First-principles data

tantalum silicide TaSi2 (P6222), sulfur trapped by the silicon vacancy, sulfur with 5 Ta and 7 Si in its coordination shell by RPBE on rescaled r2SCAN geometries (remark: not checked against measurements) -> Eb of interstitial S to the vacancy (no ZPE, Eb > 0 for attraction) 5.80 eV, S–vacancy binding energy (relative to interstitial S, positive for attraction, with r2SCAN ZPE correction) 5.81 eV
Ni2Al3 intermetallic (P-3m1), sulfur trapped by the aluminum vacancy, energetically preferred site on the aluminum sublattice, sulfur adjacent to 5 Ni and 6 Al by DFT (r2SCAN) (remark: not checked against measurements; the lowest interstitial has a host atom off its site, which may take a high barrier to reach; in the undisturbed crystal it would dissolve less, bind to vacancies more strongly and perhaps move faster; includes the vacancy's move to another kind of site) -> Eb of interstitial S to the vacancy (no ZPE, Eb > 0 for attraction) 2.98 eV, interstitial S–vacancy binding energy including zero-point energy (positive = attractive) 2.99 eV
tungsten silicide WSi2 (I4/mmm), sulfur trapped by the silicon vacancy, sulfur with 5 W and 9 Si in its coordination shell by PBEsol on rescaled r2SCAN geometries (remark: not checked against measurements) -> Eb of interstitial S to the vacancy (no ZPE, Eb > 0 for attraction) 6.94 eV, S–vacancy binding energy (relative to interstitial S, positive for attraction, with r2SCAN ZPE correction) 6.98 eV